Calculated properties

gallium aluminum antimonide (GaAl3Sb4) (space group Amm2), neutral interstitial antimony (Sb_i), supercell size: 32 atoms, reference: pure elements by PBEsol => formation energy 2.40 eV
zirconium rhenium sulfide (ZrReS4), neutral rhenium monovacancy (V_Re) in a sheet, supercell size: 36 atoms, reference: pure elements by SevenNet-l3i5 (machine-learned potential) => formation energy 3.38 eV
Y-Ru-Ga compound Y6RuGa2 (space group P31m), neutral yttrium monovacancy (V_Y) (12-fold site), supercell size: 27 atoms, reference: pure elements by HSE06 (remark: doubtful: it includes the strain energy of another functional's geometry) => formation energy 2.03 eV
V-Co-Ga compound VCo2Ga3 (space group P4/mmm), neutral cobalt on the vanadium site (Co_V), supercell size: 24 atoms, reference: pure elements by r2SCAN (remark: doubtful) => formation energy 0.26 eV
YNbSn (space group P4/nmm), neutral Sn vacancy, 24-atom cell, from the pure elements by LDA (remark: doubtful: it includes the strain energy of another functional's geometry) => formation energy 4.05 eV
GaAl5N5P (space group Cm), neutral Al vacancy (site 2 of 5), 36-atom cell, from the pure elements by PBEsol+D3 (remark: doubtful: it includes the strain energy of another functional's geometry) => formation energy 2.28 eV
Ti3CAsN (space group P-3m1), neutral C vacancy, 48-atom cell, from the pure elements by PBEsol => formation energy 2.23 eV
perovskite CaFeO3 (space group Pnma), neutral interstitial hydrogen (H_i), supercell size: 40 atoms, reference: pure elements by HSE06 (remark: doubtful: it includes the strain energy of another functional's geometry) => formation energy -1.13 eV
Zr6Pb2O (space group P4/mnc), neutral Zr vacancy (site 1 of 2), 36-atom cell, from the pure elements by MACE-MPA-0 (machine-learned potential) (remark: doubtful) => formation energy 0.91 eV
Nb-Co-Al compound NbCo9Al2 (space group P4/mmm), neutral niobium on the aluminum site (Nb_Al), supercell size: 48 atoms, reference: pure elements by MACE-MPA-0 (machine-learned potential) => formation energy 0.18 eV
Cd2 S5 Se1 Zn4 (space group Cm), neutral selenium on the sulfur site (Se_S) (site 4 of 5), supercell size: 36 atoms, reference: pure elements by LDA (remark: doubtful: it includes the strain energy of another functional's geometry) => formation energy 0.25 eV
Co-Au-Al compound CoAu3Al6 (space group P3m1), neutral cobalt on the gold site (Co_Au) (next to 7 Al), supercell size: 40 atoms, reference: pure elements by MACE-MPA-0 (machine-learned potential) => formation energy -0.25 eV
Co-Cu-Al compound Co3Cu3Al8 (space group P-1), neutral cobalt monovacancy (V_Co) (13-fold site), supercell size: 28 atoms, reference: pure elements by SOGGA11 (remark: doubtful: it includes the strain energy of another functional's geometry) => formation energy 0.82 eV
PtPd4Cu4 (space group I4/mmm), neutral Cu vacancy, 27-atom cell, from the pure elements by r2SCAN => formation energy 1.45 eV
RbAgBr3 (space group I4/m), neutral O interstitial, 30-atom cell, from the pure elements by HSE06 (remark: doubtful: it includes the strain energy of another functional's geometry) => formation energy 1.29 eV
As1 Ga6 P2 Sb3 (space group P3m1), neutral gallium monovacancy (V_Ga) (next to 3 As and 1 Sb), supercell size: 36 atoms, reference: pure elements by PBEsol => formation energy 2.43 eV